DFT results

According to PBEsol, the band of the symmetric C-H stretch of CH3 bonded to N (2 modes per cell) at the reacting site before the step O-H* + (O)2Hf(C5H5)(NMe2)* → (O)3Hf(C5H5)* + HNMe2 (earlier: HfCp(NMe2)3 binds at O-H and loses NMe2 as HNMe2, then the grafted group loses NMe2 as HNMe2 to another O-H) on amorphous SiO2 slab bearing 4.1 OH per square nanometer of surface (1.5 nm² supercell) (remark: such values missed their lab check in r2SCAN+rVV10; one small patch, and a learned potential made the glass) has an intensity-weighted mean harmonic frequency of 2886 1/cm.